DFT results

[r²SCAN+rVV10] GeTe2 (space group C2/c): absorptance averaged over the solar spectrum in the opaque limit = 66 %, luminous transmittance of a 10 nm thick film = 44 %, width of the hyperbolic frequency range = 0.00 eV, mean interband ε″ (800–2500 nm) = 4.7
[r2SCAN] SnMg2Ba2Si (space group No. 99): absorptance averaged over the solar spectrum in the opaque limit = 55 %, luminous transmittance of a 10 nm thick film = 22 %, width of the hyperbolic frequency range = 0.00 eV, mean interband ε″ (800–2500 nm) = 5.2
[r²SCAN+rVV10] CuPt-ordered In2SbAs: absorptance averaged over the solar spectrum in the opaque limit = 62 %, luminous transmittance of a 10 nm thick film = 35 %, width of the hyperbolic frequency range = 0.00 eV, mean interband ε″ (800–2500 nm) = 2.8
[r2SCAN] AcCmN2 (space group No. 166): absorptance averaged over the solar spectrum in the opaque limit = 73 %, luminous transmittance of a 10 nm thick film = 59 %, width of the hyperbolic frequency range = 0.00 eV, mean interband ε″ (800–2500 nm) = 7.2
[r²SCAN+rVV10] HfAgRbTeSeS (space group No. 11): absorptance averaged over the solar spectrum in the opaque limit = 73 %, luminous transmittance of a 10 nm thick film = 60 %, width of the hyperbolic frequency range = 0.00 eV, mean interband ε″ (800–2500 nm) = 0.43
[r²SCAN+rVV10] ZnSnAs2 (space group R3m): absorptance averaged over the solar spectrum in the opaque limit = 62 %, luminous transmittance of a 10 nm thick film = 41 %, width of the hyperbolic frequency range = 0.00 eV, mean interband ε″ (800–2500 nm) = 4.3
[r2SCAN] ScRuIrSi (space group F-43m): absorptance averaged over the solar spectrum in the opaque limit = 50 %, luminous transmittance of a 10 nm thick film = 18 %, mean interband ε″ (800–2500 nm) = 15
[r²SCAN+rVV10] La3AsP2 (space group No. 139): absorptance averaged over the solar spectrum in the opaque limit = 66 %, luminous transmittance of a 10 nm thick film = 48 %, width of the hyperbolic frequency range = 0.00 eV, mean interband ε″ (800–2500 nm) = 9.3
[r2SCAN] NiYSb (space group No. 186): absorptance averaged over the solar spectrum in the opaque limit = 53 %, luminous transmittance of a 10 nm thick film = 21 %, width of the hyperbolic frequency range = 0.00 eV, mean interband ε″ (800–2500 nm) = 11
[r2SCAN] PuB4 (space group No. 127): absorptance averaged over the solar spectrum in the opaque limit = 50 %, luminous transmittance of a 10 nm thick film = 29 %, width of the hyperbolic frequency range = 0.00 eV, mean interband ε″ (800–2500 nm) = 26
[r²SCAN+rVV10] BiSnGaTe (space group No. 160): absorptance averaged over the solar spectrum in the opaque limit = 60 %, luminous transmittance of a 10 nm thick film = 29 %, width of the hyperbolic frequency range = 0.00 eV, mean interband ε″ (800–2500 nm) = 2.0
[r2SCAN] NiTaB (space group No. 62): absorptance averaged over the solar spectrum in the opaque limit = 43 %, luminous transmittance of a 10 nm thick film = 19 %, width of the hyperbolic frequency range = 0.00 eV, mean interband ε″ (800–2500 nm) = 40
[r2SCAN] TiN (space group No. 194): absorptance averaged over the solar spectrum in the opaque limit = 40 %, luminous transmittance of a 10 nm thick film = 40 %, width of the hyperbolic frequency range = 0.00 eV, mean interband ε″ (800–2500 nm) = 14
[r²SCAN+rVV10] Hg2KCsSb2 (space group No. 164): absorptance averaged over the solar spectrum in the opaque limit = 64 %, luminous transmittance of a 10 nm thick film = 32 %, width of the hyperbolic frequency range = 0.00 eV, mean interband ε″ (800–2500 nm) = 7.8
[r2SCAN] PtScP (space group No. 62): absorptance averaged over the solar spectrum in the opaque limit = 52 %, luminous transmittance of a 10 nm thick film = 20 %, width of the hyperbolic frequency range = 0.00 eV, mean interband ε″ (800–2500 nm) = 16
[r2SCAN] TiPH (space group No. 187): absorptance averaged over the solar spectrum in the opaque limit = 48 %, luminous transmittance of a 10 nm thick film = 20 %, width of the hyperbolic frequency range = 0.00 eV, mean interband ε″ (800–2500 nm) = 19
[r2SCAN] Ga2Y4Te (space group No. 122): absorptance averaged over the solar spectrum in the opaque limit = 50 %, luminous transmittance of a 10 nm thick film = 37 %, width of the hyperbolic frequency range = 0.00 eV, mean interband ε″ (800–2500 nm) = 33
[r2SCAN] Pd6AgYO8 (space group No. 200): absorptance averaged over the solar spectrum in the opaque limit = 62 %, luminous transmittance of a 10 nm thick film = 44 %, mean interband ε″ (800–2500 nm) = 9.9
[r2SCAN] Fe2EuP2 (space group No. 139): absorptance averaged over the solar spectrum in the opaque limit = 49 %, luminous transmittance of a 10 nm thick film = 26 %, mean interband ε″ (800–2500 nm) = 29
[r²SCAN+rVV10] AuAgTe2S2 (space group No. 13): absorptance averaged over the solar spectrum in the opaque limit = 55 %, luminous transmittance of a 10 nm thick film = 27 %, width of the hyperbolic frequency range = 0.00 eV, mean interband ε″ (800–2500 nm) = 14
[r²SCAN+rVV10] ZrPdSrTe3 (space group No. 11): absorptance averaged over the solar spectrum in the opaque limit = 64 %, luminous transmittance of a 10 nm thick film = 39 %, width of the hyperbolic frequency range = 0.00 eV, mean interband ε″ (800–2500 nm) = 3.9
[r2SCAN] Mg2SrBaGe2 (space group No. 99): absorptance averaged over the solar spectrum in the opaque limit = 56 %, luminous transmittance of a 10 nm thick film = 18 %, width of the hyperbolic frequency range = 0.00 eV, mean interband ε″ (800–2500 nm) = 4.1
[r2SCAN] GaZn2AgSe4 (space group No. 6): absorptance averaged over the solar spectrum in the opaque limit = 77 %, luminous transmittance of a 10 nm thick film = 77 %, width of the hyperbolic frequency range = 0.00 eV, mean interband ε″ (800–2500 nm) = 0.74